Simulation summary

tetragonal Ta8Cr (I4/mmm) | DFT-PBEsol | lowest optical phonon at the zone centre (negative if imaginary) 78.54 cm⁻¹
VRu3 (Pm-3m) | MACE-MPA-0 (machine-learned potential) | bulk modulus 262 GPa
triclinic C6H5BrN2 (P-1) | HSE06+D3 | longest distance from Br to its first shell of neighbours 2.077 Å
tetragonal FePdCu2 (I-4m2) | DFT (LDA) | net magnetic moment 0.80 μB per atom
orthorhombic ordered Ge0.5Sn0.5Te2 (Cmc21) | hybrid DFT (HSE06) | computed band gap 0.00 eV
PdRh3Ni4As2P2 (Amm2) | DFT (r2SCAN) | density 9.401 g/cm³ | mean distance to the nearest neighbour 2.286 Å
monoclinic C6H7NO3 (P21/m), pressurized to 3 GPa | rVV10 (remark: doubtful) | hole mass (harmonic mean over directions) 2.063 m_e
orthorhombic CrIn2Se2S2 (Imma), FM state | vdW-DF2 | net magnetic moment 0.47 μB per atom
tetragonal K2TeAt6 (I4/m) | DFT-PBEsol | bulk modulus 15 GPa
MoTi3S4Se4 (P3m1), on the lattice of MoSn3S4Se4 | SCAN+rVV10 | density of states within about 0.4 eV of the Fermi level 0.446 states/eV per atom
Be2Zn2STe3 (Pmm2) | DFT-PBEsol | volume 22.6 Å³ per atom
tetragonal Fe7Co5PdNi (P4mm) | DFT (r2SCAN) | density of states within about 0.4 eV of the Fermi level 0.583 states/eV per atom | spin polarisation near the Fermi level -57.70 % | largest spin moment on one atom 3.112 μB